magnesium platinum silicide Mg2Pt3Si (R-3m) by AM05 → calculated band gap 0.0 eV
intermetallic RhGa3 (Pm-3m) by LDA (VWN) → calculated band gap 0.0 eV